ScY₂As₂ [P4/mbm, #127], neutral Asᵢ, 30-atom cell, from the pure elements | AM05 (remark: doubtful: it includes the strain energy of another functional's geometry) | defect formation enthalpy ΔHf -1.47 eV
GaCuHf₄ [P4/mcc, #124], (101) surface, 4.0 Å film | BEEF-vdW | WF 3.89 eV
La2Ir4ZnGe3 [P-4m2], neutral La vacancy, 30-atom cell, from the pure elements | DFT-HSE06 (remark: doubtful: it includes the strain energy of another functional's geometry) | defect formation enthalpy ΔHf 4.80 eV
Rh₂CaGe₂ [P4/nmm, #129], (100) surface, 8.4 Å film | SOGGA (remark: doubtful: it includes the strain energy of another functional's geometry) | surface energy per unit area 1.38 J/m²
MgCo6Zn6 [Immm], neutral Co vacancy (site 1 of 2), 26-atom cell, from the pure elements | DFT-r2SCAN | defect formation enthalpy ΔHf 1.54 eV
Ti₂CoSe₄ [C2/m, #12] | DFT-r2SCAN | DOS near EF (about ±0.2 eV) 0.474 states/eV per atom | near-EF spin polarization -64.18 % | largest local magnetic moment (spin contribution) 1.928 Bohr magnetons
CuZrGeAs [P4/nmm, #129], (100) surface, 5.5 Å film | DFT-PBEsol | calculated energy gap 0.00 eV
In2Te5(II) [C2/c], sheet, 2 layers | r²SCAN+D3(BJ) | electron affinity 4.00 eV